| crystal | system | method | R(H-C) in the transition-state geometry, new bond [Å] | transition-state interatomic distance of the N–H bond broken in the reaction [Å] | transition-state interatomic distance of the Ga–C bond broken in the reaction [Å] | lower limit of the transition-state imaginary frequency [cm⁻¹] |
|---|---|---|---|---|---|---|
| otherwise H-covered GaN(0001), strained by −3.0% in its plane | reaction NH3(g) + CH3* → NH2* + CH4(g) (exchange with a surface group; the molecule's H atom bonds to the surface group's C atom, and the rest of the molecule stays on the surface) at a surface Ga atom, H on three top atoms in four, a neighbouring Ga bears H, 0.99 nm² cell | r2SCAN+rVV10 | 1.25 | 1.57 | 2.26 | 755 |